Computed values

HSE predicts that the P_Si-V_Si associate in 3C-silicon carbide (space group F-43m) (3C polytype, charge -1, spin 1, about Cs symmetry, nucleus: Si with 4 C at 1.82 to 1.91 Å, 3.67 Å from the atom with the most spin) has a spin density integrated over the atom's Voronoi cell of 0.002 electrons, an integrated s spin density inside the atomic PAW sphere of -0.003 electrons, a p contribution to the site's PAW-sphere spin magnetisation of -0.006 electrons and a N_d↑ − N_d↓ in the atom's PAW sphere of 0.007 electrons. r2SCAN on HSE06 geometries predicts that Si on Hf's site next to W on Hf's site in monoclinic HfO2 (space group P21/c) (charge +1, spin 1/2, about C1 symmetry, nucleus: Si with 4 O at 1.64 to 1.71 Å, part of the defect, 3.82 Å from the atom with the most spin) has a spin density integrated over the atom's Voronoi cell of 0.000 electrons. HSE predicts that Pt on Si's site next to Te on Si's site in diamond cubic Si (space group Fd-3m) (charge +1, spin 1/2, about Cs symmetry, nucleus: Te with 3 Si at 2.57 Å and 1 Pt at 2.59 Å, part of the defect, 2.59 Å from the atom with the most spin) has a spin density integrated over the atom's Voronoi cell of 0.013 electrons, an integrated s spin density inside the atomic PAW sphere of -0.002 electrons, a p contribution to the site's PAW-sphere spin magnetisation of -0.011 electrons and a N_d↑ − N_d↓ in the atom's PAW sphere of 0.010 electrons.